Task: estimate the r2SCAN+rVV10 result for Cu2CdSnTe4 [I-42m] (+2.25% uniaxial strain along [100]).
Answer: energy relative to the unstrained cell 1.668 meV/atom and uniaxial stress, positive in tension 0.817 GPa

Task: estimate the r2SCAN+D3(BJ)+SOC result for Cu$_{2}$ZrAs$_{2}$ [P$\bar{3}$m1, no. 164].
Answer: density of states within about 0.2 eV of the Fermi level 0.140 states/eV per atom

Task: estimate the DFT-HSE06 result for Sr$_{2}$Cu$_{3}$AgTe$_{4}$ [C222, no. 21].
Answer: formation energy -0.8 eV per atom

Q: What does DFT-PBEsol give for ordered HgAs$_{1.5}$P$_{0.5}$ [Pc, no. 7]?
A: The bulk modulus is 53 GPa.

Task: estimate the DFT-PBEsol result for YScIn$_{2}$N$_{4}$ [C2/m, no. 12] ((001) in-plane biaxial strain of +1.2%) (remark: without LO-TO splitting).
Answer: highest zone-center phonon frequency 577 cm⁻¹

Q: What does SG4 give for Be$_{3}$Hg$_{5}$S$_{6}$Se$_{2}$ [P3m1, no. 156]?
A: The formation energy is -0.3 eV per atom.

Task: estimate the DFT-PBEsol result for K4SiCN4 [C2/m] (remark: doubtful: the cell and its end members may not have kept one structure).
Answer: energy of mixing from K2CN2 and K2SiN2 in the C2/m structure 25.40 meV/atom

Q: What does DFT-HSE06 give for ordered K$_{0.2}$Na$_{0.8}$I [R$\bar{3}$m, no. 166]?
A: The density is 3.509 g/cm³, the mean distance to the nearest neighbour is 3.286 Å, the lattice constant a is 4.668 Å, the lattice constant c is 57.60 Å and the mean distance from the I site to its 6 nearest neighbours is 3.311 Å.

Task: estimate the PET-OMat-S (machine-learned potential) result for Cu$_{2}$CdSiS$_{4}$ [Pc, no. 7] (at the lattice parameters of Cu$_{2}$ZnSiS$_{4}$).
Answer: lowest optical phonon at the zone centre (negative if imaginary) 47.28 cm⁻¹

Q: What does DFT-r2SCAN give for SrCaAl$_{2}$Si$_{2}$O$_{8}$F$_{2}$ [C2, no. 5] ((010) in-plane biaxial strain of -0.75%) (remark: without LO-TO splitting)?
A: The highest zone-center phonon frequency is 968 cm⁻¹.

Task: estimate the DFT-r2SCAN result for Ta$_{2}$HfC$_{3}$ [Immm, no. 71] (at the lattice parameters of Ta$_{2}$TiC$_{3}$).
Answer: mean distance to the nearest neighbour 2.202 Å and mean distance from the Hf site to its 6 nearest neighbours 2.225 Å

Q: What does DFT (LDA) give for Cd$_{2}$GeSiAs$_{4}$ [I$\bar{4}$2m, no. 121]?
A: The formation energy is 0.0 eV per atom.

Q: What does DFT-HSE06 give for Pb$_{3}$SnS$_{2}$Se$_{2}$ [Cmmm, no. 65]?
A: The computed band gap is 0.2 eV.

Task: estimate the DFT-r2SCAN result for SrAg$_{2}$GeS$_{3}$Se [P1, no. 1].
Answer: elastic Debye temperature 216.9 K

Q: What does SCAN give for Hf$_{2}$IrAl$_{3}$ [R$\bar{3}$m, no. 166]?
A: The density of states within about 0.2 eV of the Fermi level is 0.541 states/eV per atom.

Q: What does GW (G0W0 from HSE06) give for Ca$_{2}$PF [Pmmn, no. 59] ((001) in-plane biaxial strain of +2%)?
A: The computed band gap is 2.7 eV.

Task: estimate the DFT-PBEsol result for CaHgCl$_{2}$ [R$\bar{3}$m, no. 166].
Answer: volume 32 Å³ per atom

Q: What does v2-sregTM give for PdNi2Al [P4/mmm] (at 7.5 GPa)?
A: The density of states within about 0.2 eV of the Fermi level is 0.654 states/eV per atom, the mean Fermi velocity is 3.113 10⁵ m/s, the spin polarisation near the Fermi level is -60.67 % and the largest spin moment on one atom is 0.373 μB.

Task: estimate the DFT-PBEsol result for Sr$_{2}$YAgS$_{4}$ [P2/m, no. 10] (remark: without LO-TO splitting).
Answer: highest zone-center phonon frequency 282 cm⁻¹

Q: What does DFT (LDA) give for chalcopyrite-type zinc tin phosphide ((001) in-plane biaxial strain of +1%)?
A: The computed smallest direct gap is 0.598 eV.
Experimentally, ZnSnP2 (chalcopyrite, I-42d) has a band gap of 1.45 eV (300 K, direct, undoped).

Q: What does DFT-r2SCAN give for LaPd$_{2}$Ga$_{3}$ [P6/mmm, no. 191]?
A: The resistivity times mean free path, ρλ (along c) is 16.67 10⁻¹⁶ Ω m².

Q: What does DFT-HSE06 give for V2In [I4/mmm] (-3% biaxial strain in the (001) plane, other dimensions held) (remark: without LO-TO splitting)?
A: The highest zone-center phonon frequency is 339 cm⁻¹.

Q: What does vdW-DF2 give for Ti5MoCN5 [P3m1]?
A: The computed band gap is 0.0 eV.

Task: estimate the DFT-PBEsol result for BaMgAu$_{2}$ [R$\bar{3}$m, no. 166].
Answer: density of states within about 0.2 eV of the Fermi level 0.485 states/eV per atom, mean Fermi velocity 6.028 10⁵ m/s, shear modulus (Hill average) 22.25 GPa, Young's modulus (Hill average) 57.85 GPa, elastic constant C11 91.92 GPa and elastic constant C12 41.60 GPa

Task: estimate the DFT-r2SCAN result for rock-salt cadmium selenide ((110) in-plane biaxial strain of -1.2%) (remark: without LO-TO splitting).
Answer: highest zone-center phonon frequency 109 cm⁻¹
Experiment gives unstrained CdSe (P63mc) a zone-centre TO phonon of 20.6 meV, or 166 cm⁻¹ (300 K).

Q: What does SCAN give for CaY3 [P4/mmm]?
A: The computed band gap is 0.0 eV.

Q: What does DFT-r2SCAN give for HfTa$_{2}$Pt$_{2}$S$_{10}$ [C2/m, no. 12] ((100) in-plane biaxial strain of +1.5%)?
A: The density of states within about 0.4 eV of the Fermi level is 0.312 states/eV per atom.

Q: What does DFT-PBEsol give for Ga$_{4}$Al$_{2}$AsP$_{5}$ [Cm, no. 8]?
A: The formation energy is -0.4 eV per atom.

Task: estimate the DFT-HSE06 result for Ti$_{4}$CN$_{3}$ [P$\bar{3}$m1, no. 164].
Answer: computed band gap 0.0 eV

Q: What does DFT-HSE06 give for β-Si3N4 [P63/m] (+1.12% shear strain between [0001] and [1-100])?
A: The computed smallest direct gap is 6.023 eV.
When unstrained Si3N4 (γ, spinel, Fd-3m) is measured, the band gap is 5.05 eV (direct).

Q: What does rVV10 give for BiSb$_{3}$S$_{4}$TeSe [Cm, no. 8]?
A: The mean electron effective mass is 0.62 electron masses.

Q: What does DFT-PBEsol give for Y$_{2}$Ag$_{2}$Se$_{3}$S [Cm, no. 8] (under 6 GPa)?
A: The static dielectric constant is 15.